gas-phase formation of Zn(C2H5)(CH3) and Al(C2H5)(CH3)2 from Zn(C2H5)2 and Al(CH3)3 via ligand exchange; ωB97X-D3(BJ); ΔS of reaction at 1 bar and 298 K 13.0 J/(mol K); vibrational zero-point term in Δ_rH 0.1 kJ mol⁻¹
gas-phase reaction Ru(dmpd)2 + Si(NH2)4 → Ru(NHSi(NH2)3)(dmpd) + Hdmpd, second reactant: a molecular model of an amino group; surface modeled: silicon nitride; Hdmpd: 2,4-dimethyl-1,3-pentadiene, dmpd: 2,4-dimethylpentadienyl; ωB97X-D3(BJ) (remark: the new group bends back onto the metal, which a surface may not allow); ΔS of reaction at 1 bar and 298 K 66.5 J/(mol K); vibrational zero-point term in Δ_rH -4.5 kJ mol⁻¹
gas-phase reaction Mo(MeCp)(CO)2(NO) + Si(NH2)4 → Mo(NH2)(CO)2(NO) + Si(NH2)3(cyclo[C(CH3)CHCHCHCH]), second reactant: a molecular model of an amino group; surface modeled: silicon nitride; ωB97X-D3(BJ); ΔS of reaction at 1 bar and 298 K 45.9 J/(mol K); vibrational zero-point term in Δ_rH -8.4 kJ mol⁻¹
gas-phase reaction Hf(N(CH3)2)3Cp + Si(OH)(NH2)3 → Hf(OSi(NH2)3)(N(CH3)2)3 + CpH, second reactant: a molecular model of a silanol on nitride; surface modeled: silicon nitride; ωB97X-D3(BJ) (remark: the new group bends back onto the metal, which a surface may not allow); ΔS of reaction at 1 bar and 298 K -9.9 J/(mol K); vibrational zero-point term in Δ_rH -1.7 kJ mol⁻¹
the gas-phase protolysis IrF6 + HCOOH → Ir(HCOO)F5 + HF; ωB97X-D3(BJ); ΔS of reaction at 1 bar and 298 K -2.5 J/(mol K); vibrational zero-point term in Δ_rH -11.5 kJ mol⁻¹
the gas-phase protolysis Hf(CH3O)4 + HCl → Hf(CH3O)3Cl + CH3OH; ωB97X-D3(BJ); ΔS of reaction at 1 bar and 298 K 17.2 J/(mol K); vibrational zero-point term in Δ_rH 13.0 kJ mol⁻¹
gas-phase formation of NiH(CH2CHCH2) and AlH2(CH2CHCH2) from Ni(CH2CHCH2)2 and AlH3 via ligand exchange; ωB97X-D3(BJ); ΔS of reaction at 1 bar and 298 K 49.6 J/(mol K); vibrational zero-point term in Δ_rH 2.4 kJ mol⁻¹
insertion reaction HfCl4 + SiH2 → Hf(SiH2Cl)Cl3 in the gas phase; ωB97X-D3(BJ) (remark: the bond is only partly broken in the product); ΔS of reaction at 1 bar and 298 K -141.6 J/(mol K); vibrational zero-point term in Δ_rH 14.7 kJ mol⁻¹
gas-phase reaction Ti(N(CH3)2)4 + SiH(NH2)3 → TiH(N(CH3)2)3 + Si(NH2)3(N(CH3)2), second reactant: a molecular model of a hydride on nitride; surface modeled: silicon nitride; ωB97X-D3(BJ); ΔS of reaction at 1 bar and 298 K -11.7 J/(mol K); vibrational zero-point term in Δ_rH 1.6 kJ mol⁻¹
the gas-phase reaction MoCl5 + Si(NH2)(OSiH3)3 → Mo(NH2)Cl4 + SiCl(OSiH3)3, second reactant: a molecular model of an amino group on oxide; surface modeled: silicon oxynitride; ωB97X-D3(BJ); ΔS of reaction at 1 bar and 298 K -0.5 J/(mol K); vibrational zero-point term in Δ_rH 1.8 kJ mol⁻¹
gas-phase silylation reaction SiHCl3 + SiH4 → SiH3SiCl3 + H2; ωB97X-D3(BJ); ΔS of reaction at 1 bar and 298 K -15.8 J/(mol K); vibrational zero-point term in Δ_rH -12.3 kJ mol⁻¹
the gas-phase oxidative addition Pt(CH3)2 + CH3CH2I → Pt(C2H5)(CH3)2I; ωB97X-D3(BJ); ΔS of reaction at 1 bar and 298 K -162.6 J/(mol K); vibrational zero-point term in Δ_rH 6.8 kJ mol⁻¹